Within DFT-PBEsol, the band of the rock of CH3 bonded to Si (the highest in wavenumber of 3 such; 2 modes per cell) at the reacting site after the step O-H* + SiMe3Cl → O-SiMe2Cl* + CH4 on amorphous SiO2 slab bearing 4.1 OH per square nanometer of surface (supercell cross-section 1.5 nm²) (remark: such values missed their lab check in r2SCAN+rVV10; one small patch, and a learned potential made the glass; the product may have lower forms) is found to have a harmonic vibrational frequency (intensity-weighted average) of 808 cm^-1.

The band of the Si-B stretch of BH3 bonded to Si (mixed with the motion of the slab's own bonds; one mode per cell) at the reacting site after the step B2H6(g) → BH3* + BH3(g) (at an adatom and the nearest rest atom (bare Si and bare Si)) on clean Si(111)-2×2 with adatoms (supercell cross-section 1.5 nm²) was studied in DFT-PBEsol (remark: the product may have lower forms), where its band position (harmonic approximation) equals 557 cm^-1.